Calculated properties

In-Ga-O in the amorphous phase (In:Ga at. ratio 2:1), O atom (bonded to 3 In and 1 Ga; 3.16 Å from the defect) at an O vacancy holding two H (charge +2; as one H on metal and a hydroxyl; the missing O was bonded to 2 In and 1 Ga; nearest metals Ga at 1.9 Å, In at 2.2 Å, In at 2.2 Å, In at 3.4 Å and In at 3.7 Å) by HSE06 on r2SCAN geometries (remark: such values missed their lab check; a learned potential made the glass; the sign means little, as η is near 1) -> ¹⁷O NMR quadrupolar coupling parameter C_Q 2.14 MHz
In-Ga-O in the amorphous phase (In:Ga at. ratio 1:2), O atom (bonded to 3 Ga; to 1 In and 2 Ga without the defect; 2.62 Å from the defect) at interstitial H (charge -1; as a hydroxyl; nearest metals Ga at 2.4 Å, Ga at 2.6 Å, In at 2.7 Å, Ga at 2.9 Å and In at 2.9 Å) by HSE06 on r2SCAN geometries (remark: such values missed their lab check; a learned potential made the glass; metals trap two of the electrons, and in HSE06 such forms are almost never as stable as charge +1; includes a lasting rearrangement of the glass) -> ¹⁷O NMR quadrupolar coupling parameter C_Q 4.49 MHz
In-Ga-O in the amorphous phase (In:Ga at. ratio 1:1), O atom (bonded to 2 In and 2 Ga at 1.86 to 2.60 Å), defect-free, melt-quenched sample 5 by r2SCAN meta-GGA (remark: such values missed their lab check; a learned potential made the glass) -> ¹⁷O NMR quadrupolar coupling parameter C_Q -3.54 MHz, quadrupole asymmetry parameter η 0.58
amorphous InGaZnO_x (In/Ga/Zn molar ratio 1/3/6), O atom (bonded to 1 Ga and 2 Zn at 1.85 to 1.92 Å) (the higher in coupling of 2 such), defect-free, melt-quenched sample 6 by HSE06 on r2SCAN geometries (remark: such values missed their lab check; a learned potential made the glass) -> ¹⁷O NMR quadrupolar coupling parameter C_Q 5.68 MHz
amorphous Ga2O3, O atom (bonded to 3 Ga; 3.86 Å from the defect) at an O vacancy holding two H (charge 0; as two H on metals; the missing O was bonded to 3 Ga; nearest metals Ga at 1.7 Å, Ga at 2.1 Å, Ga at 2.9 Å, Ga at 3.2 Å and Ga at 3.5 Å) by HSE06 on r2SCAN geometries (remark: such values missed their lab check; a learned potential made the glass) -> ¹⁷O NMR quadrupolar coupling parameter C_Q 5.23 MHz
amorphous InGaZnO_x (In/Ga/Zn molar ratio 2/1/2), O atom (bonded to 2 In and 1 Zn; 2.89 Å from the defect) at an O vacancy (charge 0; the missing O was bonded to 1 In, 1 Ga and 1 Zn; nearest metals Ga at 1.6 Å, In at 1.6 Å, Zn at 2.0 Å, In at 3.3 Å and Zn at 3.4 Å) by LAK on r2SCAN geometries (remark: such values missed their lab check; a learned potential made the glass) -> ¹⁷O NMR quadrupolar coupling parameter C_Q 5.13 MHz
amorphous InGaZnO_x (In/Ga/Zn molar ratio 2/1/3), O atom (bonded to 1 In and 3 Zn; 2.60 Å from the defect) at interstitial H (charge -1; as H on metal; nearest metals Zn at 1.7 Å, In at 1.8 Å, Zn at 2.7 Å, Zn at 2.8 Å and Zn at 3.0 Å) by r2SCAN meta-GGA (remark: such values missed their lab check; a learned potential made the glass; usually not the lowest form at this charge; includes a lasting rearrangement of the glass) -> ¹⁷O NMR quadrupolar coupling parameter C_Q -1.99 MHz, quadrupole asymmetry parameter η 0.83
amorphous InGaZnO_x (In/Ga/Zn molar ratio 4/1/1), O atom (bonded to 2 In and 1 Ga; 3.52 Å from the defect) at interstitial H (charge -1; as H on metal; nearest metals In at 1.8 Å, Zn at 2.0 Å, In at 2.6 Å, Ga at 3.0 Å and Ga at 3.2 Å) by HSE06 on r2SCAN geometries (remark: such values missed their lab check; a learned potential made the glass; usually not the lowest form at this charge) -> ¹⁷O NMR quadrupolar coupling parameter C_Q 5.73 MHz
Ga-Zn-O in the amorphous phase (Ga:Zn at. ratio 1:5), O atom (bonded to 4 Zn at 1.96 to 2.03 Å) (the lower in coupling of 2 such), defect-free, melt-quenched sample 3 by HSE06 on r2SCAN geometries (remark: such values missed their lab check; a learned potential made the glass) -> ¹⁷O NMR quadrupolar coupling parameter C_Q -1.23 MHz
amorphous In-Ga-Zn oxide (In:Ga:Zn = 1:1:2), O atom (bonded to 4 Zn; 3.39 Å from the defect) at interstitial H (charge +1; as a hydroxyl; nearest metals Zn at 2.3 Å, Zn at 2.4 Å, Ga at 2.8 Å, Zn at 3.1 Å and Ga at 3.2 Å) by LAK on r2SCAN geometries (remark: such values missed their lab check; a learned potential made the glass) -> ¹⁷O NMR quadrupolar coupling parameter C_Q -2.76 MHz
amorphous Ga-Zn oxide (Ga:Zn = 5:1), O atom (bonded to 2 Ga and 1 Zn; 3.74 Å from the defect) at an O vacancy (charge +2; the missing O was bonded to 3 Ga; nearest metals Ga at 1.8 Å, Ga at 2.4 Å, Ga at 2.6 Å, Ga at 2.9 Å and Ga at 3.3 Å) by HSE06 on r2SCAN geometries (remark: such values missed their lab check; a learned potential made the glass; includes a lasting rearrangement of the glass) -> ¹⁷O NMR quadrupolar coupling parameter C_Q 5.71 MHz
amorphous In-Ga-Zn oxide (In:Ga:Zn = 3:1:2), O atom (bonded to 3 In and 1 Zn; 2.93 Å from the defect) at an O vacancy with one H 4.0 Å away (charge -1; as H on metal; the missing O was bonded to 2 In and 2 Zn; the metals nearest to the vacant site are In at 1.3 Å, In at 1.7 Å, In at 2.8 Å, Zn at 3.8 Å and Ga at 3.8 Å) by r2SCAN meta-GGA (remark: such values missed their lab check; a learned potential made the glass; metals trap two of the electrons, and in HSE06 such forms are almost never as stable as charge +1) -> ¹⁷O NMR quadrupolar coupling parameter C_Q 1.00 MHz, quadrupole asymmetry parameter η 0.66
amorphous InGaZnO_x (In/Ga/Zn molar ratio 1/3/2), O atom (bonded to 1 In and 2 Ga; 3.55 Å from the defect) at an O vacancy (charge +2; the missing O was bonded to 3 Ga; nearest metals Ga at 1.9 Å, Ga at 2.1 Å, Ga at 2.4 Å, Ga at 3.3 Å and Ga at 3.3 Å) by r2SCAN meta-GGA (remark: such values missed their lab check; a learned potential made the glass; includes a lasting rearrangement of the glass) -> ¹⁷O NMR quadrupolar coupling parameter C_Q 5.03 MHz, quadrupole asymmetry parameter η 0.62
amorphous InGaZnO_x (In/Ga/Zn molar ratio 1/1/4), O atom (bonded to 1 In and 3 Zn; 3.13 Å from the defect) at an O vacancy holding one H (charge -1; as H on metal; the missing O was bonded to 1 In and 2 Zn; nearest metals Zn at 1.6 Å, Zn at 1.8 Å, In at 1.8 Å, In at 2.8 Å and Zn at 2.8 Å) by LAK on r2SCAN geometries (remark: such values missed their lab check; a learned potential made the glass; metals trap two of the electrons, and in HSE06 such forms are almost never as stable as charge +1) -> ¹⁷O NMR quadrupolar coupling parameter C_Q -1.55 MHz
In-Ga-O in the amorphous phase (In:Ga at. ratio 3:1), O atom (bonded to 2 In and 1 Ga; 3.94 Å from the defect) at an O vacancy (charge 0; the missing O was bonded to 2 In and 1 Ga; nearest metals In at 1.9 Å, In at 2.1 Å, Ga at 2.1 Å, In at 3.4 Å and In at 3.5 Å) by HSE06 on r2SCAN geometries (remark: such values missed their lab check; a learned potential made the glass; it may ionize in a larger cell) -> ¹⁷O NMR quadrupolar coupling parameter C_Q 5.65 MHz
amorphous InGaZnO4 quenched at 3 K/ps, O atom (of a hydroxyl; neighbours Zn at 2.00 Å (which has 3 O), In at 2.08 Å (6 O); H at 0.967 Å; 0.97 Å from the defect) at interstitial H (charge -1; as a hydroxyl; nearest metals Zn at 2.5 Å, In at 2.5 Å, Zn at 2.5 Å, In at 2.6 Å and Zn at 2.6 Å) by LAK on r2SCAN geometries (remark: such values missed their lab check; a learned potential made the glass; it may ionize in a larger cell; metals trap two of the electrons, and in HSE06 such forms are almost never as stable as charge +1; includes a lasting rearrangement of the glass; the sign means little, as η is near 1) -> ¹⁷O NMR quadrupolar coupling parameter C_Q -6.66 MHz, quadrupole asymmetry parameter η 0.90